Computed values

[DFT-HSE06] NaCdVO4 in Cmcm: calculated electronic band gap = 4.70 eV
[DD-r2SCANH with spin-orbit coupling] SrZnOS in P6_3mc: calculated electronic band gap = 4.68 eV
[DFT-r2SCAN] Ca2YPbH4 in P4/mmm: calculated electronic band gap = 0.00 eV
[DFT-HSE06] CaCdS2 in R-3m: calculated electronic band gap = 3.37 eV
[an optimally tuned hybrid with spin-orbit coupling] La2O2Te in I4/mmm: calculated electronic band gap = 3.07 eV
[vdW-DF2] TlOH·H2O in Pc: calculated electronic band gap = 2.68 eV
[DFT-r2SCAN] Re3IrSi4 in R3: calculated electronic band gap = 0.00 eV
[DFT-HSE06] Cs4Pd3Se2Br6 in C2/m: calculated electronic band gap = 2.52 eV
[HSE06+D3] Na3TeF in Pm-3m: calculated electronic band gap = 3.59 eV
[DFT-HSE06] CsAgBr2 in Cmcm: calculated electronic band gap = 3.32 eV
[DFT-HSE06] Cs2Sn2O3 in C2/c: calculated electronic band gap = 1.70 eV
[DFT-r2SCAN] Cs4LuSc3O8 in P6_3/mmc: calculated electronic band gap = 2.88 eV